α-cristobalite SiO2(101) surface with 4.9 single silanol groups per nm², N atom (in F4H2NW; bonded to 2 H and W) of the adsorbed product of the step O-WF5* + NH3 → O-WF4(NH2)* + HF (earlier: WF6 binds at O-H and loses F as HF), coverage 0.61 per nm²
functional: r2SCAN ΔSCF on r2SCAN+rVV10 geometries
remark: not checked against measurements; the product may have lower forms
N 1s chemical shift referenced to the nitrogen atom bonded to 3 H in the free NH3 molecule: -0.84 eV
initial-state component of the N 1s binding energy shift with respect to N coordinated by 3 H atoms in gaseous NH3: 1.73 eV
electronic relaxation part of the nitrogen 1s XPS shift, referenced to N attached to 3 H in NH3 vapour: -2.57 eV

β-Si3N4(0001) with 6.0 NH2 and 6.0 NH per nm², N atom (in C6H18N3Ti; bonded to 2 C and Ti; one of 3 alike) of the adsorbed product of the step N-H* + Ti(NMe2)4 → N-Ti(NMe2)3* + HNMe2, coverage 0.67 per nm²
functional: r2SCAN ΔSCF on r2SCAN+rVV10 geometries
remark: not checked against measurements; the product may have lower forms
N 1s core-level shift (CLS) referenced to N bonded to 2 C and Ti in a free Ti(NMe2)4 molecule: -0.78 eV
initial-state part of the N 1s shift (relative to N bonded to 2 C and Ti in gaseous Ti(NMe2)4): 0.02 eV
final-state (screening) part of the N 1s shift (relative to N bonded to 2 C and Ti in gaseous Ti(NMe2)4): -0.80 eV

hydroxylated (-111) surface of monoclinic HfO2 with 2.3 terminal and 2.3 bridging OH groups per nm², N atom (bonded to 2 C, and to Hf of the surface) of intact adsorbed imidazole, coverage 0.76 per nm²
functional: r2SCAN ΔSCF on r2SCAN+rVV10 geometries
remark: not checked against measurements
core-level N 1s binding-energy shift (relative to N bonded to 2 C in gaseous imidazole): 0.74 eV
initial-state part of the N 1s shift (relative to N bonded to 2 C in gaseous imidazole): 2.19 eV
final-state (screening) part of the N 1s shift (relative to N bonded to 2 C in gaseous imidazole): -1.45 eV

Ru(0001) (clean surface), N atom (bonded to 2 C, and to Ru of the surface) of intact adsorbed pyridine, coverage 0.99 per nm²
functional: PBEsol ΔSCF on r2SCAN+rVV10 geometries
remark: not checked against measurements
core-level N 1s binding-energy shift (relative to N bonded to 2 C in gaseous pyridine, after adding the adsorbate-free surface's work function): -1.26 eV

wurtzite GaN in P6_3mc, nitrogen vacancy, charge +1, atom: N with 4 Ga at 1.92 to 1.98 Å, 3.2 Å from the defect
functional: HSE06 ΔSCF on r2SCAN geometries
remark: such values missed their lab check
N 1s core-level binding energy shift from the defect-free crystal: 0.47 eV

bare Mo(110), N atom (in C6H18N3Ti; bonded to 2 C and Ti) of the adsorbed product of the step Ti(NMe2)4 → Ti(NMe2)3* + NMe2*, coverage 0.89 per nm²
functional: r2SCAN ΔSCF on r2SCAN+rVV10 geometries
remark: not checked against measurements; the product may have lower forms; the hole is probably overscreened in this small cell
XPS chemical shift of N 1s relative to nitrogen bonded to 2 C and Ti in gaseous tetrakis(dimethylamido)titanium, corrected by adding the adsorbate-free substrate's work function: -0.17 eV
final-state (screening) part of the N 1s shift (relative to N bonded to 2 C and Ti in gaseous Ti(NMe2)4, after adding the adsorbate-free surface's work function): -1.81 eV